Task: estimate the PET-MAD-S 1.6 (machine-learned potential) result for Pd2Ni2AuIn5 [Pm] (+1% biaxial strain in the (001) plane).
Answer: energy relative to the unstrained cell 1.583 meV/atom and mean in-plane stress, positive in tension 1.350 GPa

Task: estimate the PBE result for willemite-II Si$_3$N$_4$ ((001)-plane biaxial strain: +3%, cell clamped out of plane).
Answer: energy relative to the unstrained cell 29.02 meV/atom and mean in-plane stress, positive in tension 15.27 GPa

Task: estimate the LDA result for wurtzite InSb [P63mc] (+2.25% shear strain between [1-100] and [11-20]).
Answer: mean distance to the nearest neighbour 2.782 Å, shortest distance from In to its first shell of neighbours 2.782 Å and longest distance from In to its first shell of neighbours 2.796 Å

Task: estimate the MACE-MPA-0 (machine-learned potential) result for NiCoGeSi [Pmmm].
Answer: lowest optical phonon at the zone centre (negative if imaginary) -49.70 cm⁻¹

Q: What does r²SCAN give for Co3Ni2Cu3Al8 [Pmm2]?
A: The calculated band gap is 0.00 eV.

Task: estimate the GFN1-xTB (tight binding) result for ordered Sn$_{0.2}$Si$_{0.8}$C [R3m].
Answer: elastic constant C13 82.28 GPa, elastic constant C33 422.9 GPa and elastic constant C44 92.19 GPa

Task: estimate the PBEsol result for GaInO$_3$ [Cm] (under uniaxial strain of -3% in the [010] direction).
Answer: longest distance from Ga to its first shell of neighbours 2.123 Å and mean transverse strain 0.805 %

Task: estimate the r²SCAN result for Li14MnFeO9 [P1].
Answer: largest spin moment on one atom 4.320 μB

Q: What does PBE+U give for LiCo2F7 [C2/c]?
A: The volume is 11.4 Å³ per atom.

Task: estimate the PBE result for CsLaMoO5 [P4/nmm] (at 6 GPa).
Answer: volume 17.0 Å³ per atom

Q: What does MACE-MPA-0 (machine-learned potential) give for ZrHfPb$_3$O$_7$ [I4mm] (remark: without LO-TO splitting)?
A: The highest zone-center phonon is 686 cm⁻¹.

Q: What does PBE give for Mn$_4$YLa$_3$Si$_4$ [P4mm]?
A: The magnetic moment is 0.64 μB per atom.

Q: What does HSE06 give for TiAl$_2$SrO$_6$ [R32]?
A: The calculated band gap is 3.11 eV.

Task: estimate the r2SCAN+rVV10 result for AlLuLa$_2$O$_6$ [C2/m].
Answer: hole mass (harmonic mean over directions) 1.378 m_e

Task: estimate the PBE result for calcite-type GaBO$_3$ [R$\bar{3}$c] (remark: doubtful).
Answer: hole mass (harmonic mean over directions) 1.398 m_e

Q: What does PET-OMat-S (machine-learned potential) give for TaNb2P3 [Amm2]?
A: The volume is 16.1 Å³ per atom.

Task: estimate the PET-OMat-S (machine-learned potential) result for Ga2NP [P3m1] (P3m1 order with 38% unlike pairs).
Answer: formation energy -0.22 eV per atom

Task: estimate the PBE result for Nb$_2$CSi [Pmmn] (at a pressure of 8 GPa).
Answer: volume 13.7 Å³ per atom

Task: estimate the PBEsol result for PdGe [I-4m2].
Answer: density of states within about 0.2 eV of the Fermi level 0.513 states/eV per atom

Task: estimate the PBEsol result for Ni$_3$PdRu$_4$Si$_4$ [Pm].
Answer: calculated band gap 0.00 eV

Q: What does r²SCAN give for AsNbO$_4$ [P$\bar{1}$]?
A: The lowest optical phonon at the zone centre (negative if imaginary) is 68.58 cm⁻¹, the mean electronic relative permittivity is 4.839 and the long-wavelength refractive index (mean over directions) is 2.200.

Q: What does GFN1-xTB (tight binding) give for B4PAs2Sb [Pmm2]?
A: The bulk modulus is 150 GPa.

Task: estimate the PBE+D3(BJ) result for BaO [P4/nmm].
Answer: volume 20.7 Å³ per atom

Task: estimate the HSE06 result for GeSc$_2$S$_2$Te$_2$ [Imm2].
Answer: calculated smallest direct gap 1.683 eV